Calculated properties

According to r2SCAN with HSE06's shift, glassy AsSe (atomic ratio As:Se = 18:82) (remark: a learned potential made the glass; this method failed a lab check: Tauc gap, between like materials) has a theoretical optical band gap (Tauc) of 1.51 eV.
According to r2SCAN with HSE06's shift, amorphous Hf66Al18Y16 oxide (remark: a learned potential made the glass) has a theoretical optical band gap (Tauc) of 5.55 eV and a n(633 nm) of 2.034.
According to r2SCAN with HSE06's shift, glassy Zr₁₈.₄Ta₁₂.₈O₆₈.₈ (remark: a learned potential made the glass) has a theoretical optical band gap (Tauc) of 4.84 eV and a n(633 nm) of 2.170.
At the r2SCAN with HSE06's shift level, glassy GeSbSe (atomic ratio Ge:Sb:Se = 23:18:59) (remark: a learned potential made the glass; this method failed a lab check: Tauc gap, between like materials) shows a theoretical optical band gap (Tauc) of 1.25 eV.
According to r2SCAN with HSE06's shift, amorphous Al55Si28Hf17 oxide (remark: a learned potential made the glass) has a theoretical optical band gap (Tauc) of 6.12 eV and a n(633 nm) of 1.706.
According to r2SCAN with HSE06's shift, glassy Si₂₀.₅B₈.₆Al₆.₈O₆₄.₁ (remark: a learned potential made the glass) has a theoretical optical band gap (Tauc) of 7.35 eV and a n(633 nm) of 1.498.
According to r2SCAN with HSE06's shift, glassy Hf₂₅.₉Zn₁₁.₁O₆₃ (remark: a learned potential made the glass) has a theoretical optical band gap (Tauc) of 4.99 eV and a n(633 nm) of 2.062.
At the r2SCAN with HSE06's shift level, amorphous Si75Zr25 oxynitride with 25% N (remark: a learned potential made the glass) shows a theoretical optical band gap (Tauc) of 4.20 eV and a n(633 nm) of 1.786.